At the r²SCAN level, the (331) surface of Ta4Ni2N [Fd-3m] (no spin) shows a surface energy of 3.07 J/m^2.
At the HSE06 level, Be2Sn2AsP3 [C2] (anion: P) shows an energy change on hydrolysis to give PH₃ of -2.16 eV per H₂O.
According to r2SCAN+rVV10, monoclinic GeP [C2/m] has an energy cost of exfoliation per unit area (ΔE_exf) of 18.6 meV Å⁻² and an E_exf (no vdW term) of 3.44 meV Å⁻².
At the BEEF-vdW, on RPBE's structures level, the (110) surface plane of B2 TiCo [Pm3̄m, cubic] shows a COOH adsorption energy (BEEF-vdW) of -2.09 eV, a BEEF-vdW adsorption energy of COOH relative to that of HCOO of 0.98 eV and a HCOO adsorption energy (BEEF-vdW) of -3.07 eV.
At the r²SCAN level, NdPd2Ge [Pnma] shows an atomic volume of 19.2 Å^3/atom.
According to r²SCAN, the (101) surface plane of SrPd₂Zn₂ [I4/mmm, tetragonal] has a surface energy of 1.02 J/m^2.
According to r²SCAN, the (112) surface plane of Hf₃Ni₇Si₄ [C2/m, monoclinic] (remark: on (112), next to Hf and Ni) has a final-state energy for H₂S dissociation onto adjacent sites (r2SCAN) of -2.53 eV.
According to r²SCAN, Sr₃Cu₂O₆ [I4/mmm, tetragonal] has an enthalpy of formation of -1.98 eV atom⁻¹.
According to HSE06, rock salt lead telluride [Fm3̄m, cubic] has a magnetic moment of 0.00 μB/atom.
According to r2SCAN+rVV10, for its lowest face, MgHgSi2P4 [I-4] has a specific surface energy of 0.95 J/m^2.
According to r²SCAN, the (201) surface plane of VRh [Cmmm, orthorhombic] has an E_vac − E_F of 4.37 eV.
At the GGA-PBEsol level, Rh36IrSn23 [R3] shows a modulus of elasticity in shear of 46 GPa and a Young's modulus of 126 GPa.
According to r2SCAN+rVV10, the (110) surface of NaNd5Se8 [I-4] has a surface energy of 0.74 J/m^2.
According to HSE06, BiIn(BO3)2 [C2] has a calculated minimum direct energy gap of 5.23 eV, a calculated energy gap including spin-orbit interaction of 4.65 eV, a volumetric mass density of 4.67 g/cc and a ΔE vs. competing phases of 67 meV/atom.
According to r²SCAN, pyrochlore yttrium dititanate has a modulus of elasticity in shear of 111 GPa and a Young's modulus of 281 GPa.
According to HSE06, ordered Zr₀.₇₅Ti₀.₂₅O₂ [P1̄, triclinic] has an atomic volume of 11.3 Å^3/atom.
At the HSEsol level, Ag16In15AsSe16S16 [C2] shows an enthalpy of formation of -0.50 eV atom⁻¹.
According to r²SCAN, SnIrSe [P2₁/c, monoclinic] has a volumetric mass density of 10.59 g/cc, a ΔE vs. competing phases of 11 meV/atom and a crystal binding energy relative to isolated atoms of 4.74 eV atom⁻¹.
According to r²SCAN, the (201) surface plane of TaRh [P4/mmm, tetragonal] has a surface energy of 2.73 J/m^2.
According to r²SCAN, SrSc₂S₄ [Pnma, orthorhombic] has a volumetric mass density of 3.34 g/cc, a ΔE vs. competing phases of -39 meV/atom and a crystal binding energy relative to isolated atoms of 5.41 eV atom⁻¹.
At the r²SCAN level, TmPt2B [P6222] shows an atomic volume of 15.9 Å^3/atom.
At the HSE06 level, PbHg2I6 [C2/m] shows a calculated minimum direct energy gap of 2.37 eV and a calculated energy gap including spin-orbit interaction of 2.05 eV.
At the r²SCAN level, a neutral Pd vacancy in GdPdAl [Pnma] shows a change in net magnetic moment per vacancy of 0.26 μB.
According to r2SCAN+rVV10, CaMgSi (calcium magnesium silicide) [Pnma, orthorhombic] has an enthalpy of formation of -0.51 eV atom⁻¹.